Computed values

formula	case	method	remark	calculated band gap (counting any defect levels) [eV]
wz-Al0.75Sc0.25N with a cation-site La concentration of 16.7%	(0001) film at +3% biaxial strain, one quasi-random Al28Sc12La8N48 cell	r²SCAN	the same calculation in HSE06 missed its lab check	2.4